Simulation summary

| Crystal | Symmetry | Functional | Calculated band gap [eV] |
|---|---|---|---|
| Ca8Zn2Zr3O16 | #12 | HSE06 hybrid DFT | 4.0 |